alpha-cristobalite SiO2 (101) surface carrying 4.9 × 10¹⁴ single silanols/cm², band of the O-H stretch of hydrogen-bonded OH bonded to Si (one mode per cell) at the reacting site after the step O-H* + HfCp2Cl2 → O-Hf(C5H5)2Cl* + HCl, A_cell = 1.6 nm² | rev-vdW-DF2 (remark: the product may have lower forms) | ⟨d⟩ of the stretching bonds 0.985 Å